DFT results

| compound | space group | case | functional | remark | result |
|---|---|---|---|---|---|
| rocksalt-structured Al0.75Sc0.25N with 2.08% of its cation sites taken by Mg and 2.08% by Hf | - | stress-free, one quasi-random Al34Sc12HfMgN48 cell | r2SCAN+rVV10 | - | effective coordination number of Hf 5.9; mean bond length around Hf 2.130 Å; effective coordination number of N 5.8; mean bond length around N 2.084 Å |
| ordered Mg0.75Cd0.25Te | P-43m, #215 | titanium-on-cadmium substitution, an ordered alloy | DD-RSH-CAM | this method missed its lab check on levels | ZPL position for electron capture by a center of charge +1 2.30 eV; reorganization energy for electron capture by the q = +1 defect 0.34 eV; average phonon energy for electron capture in charge state +1 25 meV; lower limit of the Huang-Rhys parameter for electron capture at q = +1 13.6; classical ΔEb for nonradiative electron capture at charge +1 2.80 eV; PL peak position for radiative electron capture by the +1 charge state 1.96 eV |
| [TaO(HPO4)(OH)3(H2O)]2− in water | - | distorted octahedral, singlet, ligand bound by 1 phosphoryl O, protonated at phosphoryl O; ligand, in any protonation state: phosphate | B3LYP-D4/C-PCM with no outer waters | - | O–H bond length of the H with the most positive partial charge 0.969 Å; zero-point energy 245.0 kJ mol⁻¹; CN(Ta) 6 |
| a-Ta2O5 | - | reaction Ta-O + CH3OH → Ta-OCH3 + H-O of one molecule with one Ta-O bond, at one 1.97 Å bond picked for a low transition state and for a low product, with the attacked Ta bonded to 6 O, and the leaving O to 2 Ta at an angle of 171° to the bond | PBE0-D3(BJ) on r2SCAN+rVV10 geometries | a learned potential made the glass | computed zone-center band gap of the bare supercell before adding the molecule 5.48 eV; computed Γ-point band gap of the supercell in the pre-reaction complex 5.49 eV |
| amorphous In-Ga-O with In:Ga = 2:1 | - | Ga atom (bonded to 6 O; to 5 O without the defect; 3.41 Å from the defect) at an O vacancy (charge +2; the missing O was bonded to 2 In and 1 Ga; nearest metals Ga at 2.0 Å, In at 2.2 Å, In at 2.6 Å, In at 3.0 Å and Ga at 3.4 Å) | LAK on r2SCAN geometries | such values missed their lab check; a learned potential made the glass | C_Q(⁷¹Ga) -13.7 MHz |
| amorphous Ga-Zn-O with Ga:Zn = 1:2 | - | O atom (bonded to 2 Ga and 2 Zn at 1.89 to 2.06 Å), defect-free, quenched sample 3 | r²SCAN | such values missed their lab check; a learned potential made the glass | nuclear quadrupole coupling constant C_Q of ¹⁷O -1.49 MHz; EFG asymmetry parameter η 0.48 |
| silanol-terminated SiO2 (α-cristobalite, (101) face) with 4.9 single ≡Si–OH sites per nm² | - | C atom (in a molecule with no bond to the surface; bonded to H, 2 C and Mo; one of 12 alike) of intact adsorbed Mo(C6H6)2, coverage 0.61 per nm² | r2SCAN on r2SCAN+rVV10 geometries | - | Bader effective charge of carbon in the ground state -0.11 e; Bader charge of C with the core hole (hole charge included) -1.25 e; Bader electrons gained by the adsorbate upon core-hole creation (overestimates the charge transfer) 0.05; spread of the C 1s initial-state shifts across like atoms (highest minus lowest) 0.14 eV |
| amorphous In-Zn-O with In:Zn = 1:5 | - | O atom (bonded to 4 Zn; 3.96 Å from the defect) at interstitial H (charge +1; as a hydroxyl; nearest metals Zn at 2.2 Å, Zn at 2.3 Å, Zn at 2.4 Å, Zn at 2.5 Å and Zn at 2.6 Å) | r²SCAN | such values missed their lab check; a learned potential made the glass | nuclear quadrupole coupling constant C_Q of ¹⁷O -1.40 MHz; EFG asymmetry parameter η 0.81 |
| MFM capacitor at V = 0 (film: Pca21 Hf0.5Zr0.5O2 (001), both electrodes: TiN (111) with Ti termination) | - | 8 cation planes thick, ordered alloy, rock-salt TiN strained to fit the film, abrupt single-domain model, polarization counted from cubic fluorite, with Ta in place of the metal of the electrode's first plane at its top interface, polarized away from the top interface | TASK on r2SCAN+rVV10 geometries | the same calculation in HSE06 missed its lab check; the film became distorted at an interface | Φn (P pointing away from the interface) 1.22 eV; electron barrier height for polarization directed toward the interface 0.50 eV; depth of the valence-band maximum below the electrode Fermi level (P away from the interface) 4.09 eV; hole Schottky barrier height with polarization pointing toward the interface 4.81 eV |
| a shorted capacitor of tetragonal (P4mm) KNbO3 (001) between Au(001) electrodes | - | 16 cation planes thick, ending in NbO2 below and KO above, fcc Au strained to fit the film, abrupt single-domain model | r2SCAN+rVV10 | not checked against measurements | lower principal epitaxial strain of the electrode on the film (tensile positive) -3.5 %; higher principal misfit strain in the electrode fitted to the film (+ tensile, − compressive) -3.5 % |
| amorphous In-Zn-O with In:Zn = 1:1 | - | Zn atom (bonded to 6 O at 2.05 to 2.25 Å), defect-free, quenched sample 6 | HSE06 on r2SCAN geometries | such values missed their lab check; a learned potential made the glass | electric quadrupole interaction constant C_Q(⁶⁷Zn) -7.4 MHz |
| isolated Mn adatom at the A step of stepped Ru(0001) (square microfacet) | - | - | r2SCAN+rVV10 | the slab's magnetism may be an artefact | total-energy difference, adatom at the base of the step minus adatom on the terrace -0.926 eV |
| the reaction Mo(N(CH3)2)4* → Mo(N(CH3)2)3* + N(CH3)2* on Mo(110) precovered with 5.7 CH3 per nm² | - | 1.75 nm² cell | rev-vdW-DF2 | - | transition-state Mo–N bond length for the bond being broken 2.49 Å; magnitude of the imaginary frequency at the transition state in the rigid-slab approximation 166 cm-1; net adsorbate charge at the transition state from Bader analysis -0.94 e; ZPVE correction to the forward barrier height -0.01 eV |
| Ga2O3(010) (β phase) with a hydroxylated surface of 5.8 terminal and 5.8 bridging OH per square nanometre | - | etch step *Ga + *OH + HF(g) + HF(g) → *Ga-F + HF(g) + H2O(g) (HF turning OH into H2O, with a second HF as the proton's relay), 1.37 nm² cell | r2SCAN+rVV10 | not checked against measurements; a higher saddle may lie on the way; the saddle covers only a later part of the step; the saddle covers only part of the step | energy barrier for the back reaction from the adsorbed product complex 0.46 eV |
| wurtzite-structure GaN containing 25 at.% beryllium and 25 at.% zirconium relative to total cations | - | stress-free, one quasi-random Ga24Be12Zr12N48 cell, single domain | HSE06 | not checked against measurements | piezoelectric constant e33 1.84 C/m²; piezoelectric constant e31 -0.11 C/m²; piezoelectric constant e15 0.00 C/m²; effective e31 of a clamped film -0.92 C/m² |
| gas-phase reaction VOCl3 + HN(CH3)2 → VO(N(CH3)2)Cl2 + HCl | - | - | transition-state theory with Eckart tunneling on r2SCAN-D4//ωB97X-D3(BJ) | the same calculation in ωB97M-V missed its lab check on rates | log₁₀ of the second-order rate constant (cm³ molecule⁻¹ s⁻¹) in the infinite-pressure limit at 100 °C -17.3; log₁₀ of the second-order rate constant (cm³ molecule⁻¹ s⁻¹) in the infinite-pressure limit at 200 °C -16.7; log₁₀ of the second-order rate constant (cm³ molecule⁻¹ s⁻¹) in the infinite-pressure limit at 300 °C -16.2; log₁₀ of the second-order rate constant (cm³ molecule⁻¹ s⁻¹) in the infinite-pressure limit at 400 °C -15.9 |